Calculations on La₅SrSe₈ in No. 82 with r²SCAN+rVV10, for its lowest face yield a surface energy γ of 0.80 J m⁻² and a work function of 3.45 eV. With r²SCAN, for its lowest face, we obtain for Mg₆Se₅S in No. 12 a surface energy γ of 0.40 J m⁻² and an ionization potential of the surface of 5.60 eV. With r²SCAN+rVV10, for its lowest face, we obtain for Bi₃TlCs₄ in No. 25 a surface energy γ of 0.15 J m⁻² and a work function of 2.01 eV. Calculations on GaHf₃C in No. 63 with r²SCAN, for its lowest face yield a surface energy γ of 2.03 J m⁻² and a work function of 4.00 eV. Calculations on TiTaCu in P4/nmm with r²SCAN, for its lowest face yield a surface energy γ of 2.15 J m⁻² and a work function of 4.43 eV. With r²SCAN, for its lowest face, we obtain for Hf₂BN in No. 63 a surface energy γ of 1.72 J m⁻² and a work function of 2.93 eV. With r²SCAN, for its lowest face, we obtain for Au₄MgSc₃ in No. 166 a surface energy γ of 1.17 J m⁻² and a work function of 3.75 eV. Calculations on In₄HgP₄S in No. 160 with r²SCAN, for its lowest face yield a surface energy γ of 0.62 J m⁻² and an ionization potential of the surface of 5.55 eV. With r²SCAN, for its lowest face, we obtain for CuPdZr in No. 107 a surface energy γ of 1.57 J m⁻² and a work function of 4.18 eV. Calculations on perovskite FeCaO₃ in No. 62 with r²SCAN, for its lowest face yield a surface energy γ of 0.98 J m⁻² and a work function of 5.82 eV. With r²SCAN, for its lowest face, we obtain for In₃Bi₂O₈ in No. 12 a surface energy γ of 0.25 J m⁻² and a work function of 4.80 eV. With r²SCAN, for its lowest face, we obtain for Sn₃RuCo₂ in No. 51 a surface energy γ of 1.09 J m⁻² and a work function of 4.63 eV. With r²SCAN+rVV10, for its lowest face, we obtain for AlTi₄Ge₇ in No. 119 a surface energy γ of 1.47 J m⁻² and a work function of 4.27 eV. With r²SCAN+rVV10, for its lowest face, we obtain for Sc2InS in P63/mmc a surface energy γ of 1.08 J m⁻² and a work function of 3.43 eV. With r²SCAN+D4, for its lowest face, we obtain for Nb₂Se₂S in No. 11 a surface energy γ of 0.32 J m⁻² and a work function of 4.77 eV. Calculations on Hf₅MgN₆ in No. 12 with r²SCAN, for its lowest face yield a surface energy γ of 1.64 J m⁻² and a work function of 1.83 eV. With r²SCAN, for its lowest face, we obtain for Ni₂ZrGdAs₂ in No. 194 a surface energy γ of 1.45 J m⁻² and a work function of 3.88 eV. Calculations on RbInSb in C2/m with r²SCAN+rVV10, for its lowest face yield a surface energy γ of 0.25 J m⁻² and an ionization potential of the surface of 2.46 eV. Calculations on InLa₂Si₂ in No. 55 with r²SCAN+rVV10, for its lowest face yield a surface energy γ of 0.93 J m⁻² and a work function of 3.29 eV. With r²SCAN, for its lowest face, we obtain for Zr₃YN₄ in No. 65 a surface energy γ of 1.46 J m⁻² and a work function of 1.83 eV. Calculations on CdP4 in P21/c with r²SCAN+rVV10, for its lowest face yield a surface energy γ of 0.62 J m⁻² and an ionization potential of the surface of 4.10 eV. With r²SCAN+rVV10, for its lowest face, we obtain for GaNi₂Ba₂ in No. 166 a surface energy γ of 0.34 J m⁻² and a work function of 2.78 eV. With r²SCAN+rVV10, for its lowest face, we obtain for Ca2CuO2Cl2 in I4/mmm a surface energy γ of 0.24 J m⁻² and an ionization potential of the surface of 5.63 eV. With r²SCAN+rVV10, for its lowest face, we obtain for Sn₂Ca₆O in No. 225 a surface energy γ of 0.83 J m⁻² and an ionization potential of the surface of 2.14 eV. Calculations on Y₂AsO in No. 59 with r²SCAN+rVV10, for its lowest face yield a surface energy γ of 1.05 J m⁻² and a work function of 3.89 eV. Calculations on CuPSe in No. 62 with r²SCAN+rVV10, for its lowest face yield a surface energy γ of 0.50 J m⁻² and a work function of 5.35 eV. With r²SCAN+rVV10, for its lowest face, we obtain for Ga₂Zn₃Cu₄ in No. 166 a surface energy γ of 1.38 J m⁻² and a work function of 4.60 eV. With r²SCAN, for its lowest face, we obtain for CuPd₆Mn₂ in No. 136 a surface energy γ of 1.53 J m⁻² and a work function of 4.78 eV. With r²SCAN, for its lowest face, we obtain for Al₃Zr₂C₄ in No. 194 a surface energy γ of 1.71 J m⁻² and a work function of 3.59 eV. Calculations on In₂Ti₂N in No. 166 with r²SCAN, for its lowest face yield a surface energy γ of 0.80 J m⁻² and a work function of 3.97 eV. Calculations on SrBa₅O₆ in No. 12 with r²SCAN, for its lowest face yield a surface energy γ of 0.41 J m⁻² and an ionization potential of the surface of 3.19 eV. With r²SCAN+rVV10, for its lowest face, we obtain for InSb a surface energy γ of 0.55 J m⁻² and an ionization potential of the surface of 4.73 eV.